Computed values

Within ωB97M-V//ωB97X-D3(BJ), the gas-phase dissociation BMe2(iPr) → BMe2 + iPr (remark: not checked against measurements) is found to have a bond dissociation energy at 0 K of 4.13 eV.
the dissociation of HfHCl₂ into HfCl₂ and H in the gas phase was studied in r2SCAN-D4//ωB97X-D3(BJ) (remark: not checked against measurements), where its bond dissociation energy at 0 K equals 3.15 eV.
Within B2GP-PLYP-D3(BJ)//ωB97X-D3(BJ), the gas-phase dissociation MoMe(CO) → Mo(CO) + CH3 (remark: not checked against measurements) is found to have a bond dissociation energy at 0 K of 2.65 eV.
the gas-phase dissociation ZrF4(NMe3) → ZrF3(NMe3) + F was studied in B2GP-PLYP-D3(BJ)//ωB97X-D3(BJ) (remark: not checked against measurements), where its bond dissociation energy at 0 K equals 6.80 eV.
cleavage of the SnCl₂–OH bond in gas-phase SnCl₂(OH) was studied in r2SCAN-D4//ωB97X-D3(BJ) (remark: not checked against measurements), where its bond dissociation energy at 0 K equals 1.94 eV.
the gas-phase dissociation HfCl3(NEtMe) → HfCl3 + NEtMe was studied in ωB97M-V//ωB97X-D3(BJ) (remark: not checked against measurements), where its bond dissociation energy at 0 K equals 4.22 eV.
the gas-phase dissociation GeCl3(OMe) → GeCl2(OMe) + Cl was studied in r2SCAN-D4//ωB97X-D3(BJ) (remark: not checked against measurements), where its bond dissociation energy at 0 K equals 3.78 eV.
Within ωB97M-V//ωB97X-D3(BJ), the dissociation of POCl₃ into POCl₂ and Cl in the gas phase (remark: not checked against measurements) is found to have a bond dissociation energy at 0 K of 3.71 eV.
Within PBE0-D3(BJ)//ωB97X-D3(BJ), the dissociation of SiFCl₃ into SiFCl₂ and Cl in the gas phase (remark: not checked against measurements) is found to have a bond dissociation energy at 0 K of 4.68 eV.
Within CCSD(T)//ωB97X-D3(BJ), the gas-phase dissociation Ga(allyl) → Ga + allyl (remark: not checked against measurements) is found to have a bond dissociation energy at 0 K of 2.27 eV.
the dissociation of SnCl₂(AsH₃) into SnCl(AsH₃) and Cl in the gas phase was studied in PBE0-D3(BJ)//ωB97X-D3(BJ) (remark: not checked against measurements), where its bond dissociation energy at 0 K equals 3.94 eV.
Within B2GP-PLYP-D3(BJ)//ωB97X-D3(BJ), the gas-phase dissociation FeCpCl(CO)2 → FeCl(CO)2 + Cp (remark: not checked against measurements; a ground state's spin is unsure; spin-contaminated) is found to have a bond dissociation energy at 0 K of 3.33 eV.
cleavage of the W(CO)(N₂)–CO bond in gas-phase W(CO)₂(N₂) was studied in B2GP-PLYP-D3(BJ)//ωB97X-D3(BJ) (remark: not checked against measurements; a ground state's spin is unsure), where its bond dissociation energy at 0 K equals 3.33 eV.
the dissociation of IrCl(PF₃)₂ into Ir(PF₃)₂ and Cl in the gas phase was studied in ωB97M-V//ωB97X-D3(BJ) (remark: not checked against measurements), where its bond dissociation energy at 0 K equals 4.43 eV.
the dissociation of C₂F₅COF into CF₃CFCFO and F in the gas phase (parent molecule: pentafluoropropionyl fluoride) was studied in ωB97M-V//ωB97X-D3(BJ) (remark: not checked against measurements), where its bond dissociation energy at 0 K equals 4.59 eV.
Within PBE0-D3(BJ)//ωB97X-D3(BJ), the gas-phase dissociation BiH → Bi + H (remark: not checked against measurements) is found to have a bond dissociation energy at 0 K of 2.18 eV.